crystal & space group & theory & remark & mixing energy relative to K2CdSnS4 and Na2CdSnS4 in the I-4 structure [meV per atom] \\
\hline
SnCdNaKS4 & I-4 & r2SCAN & doubtful: the cell and its end members may not have kept one structure & -16.59 \\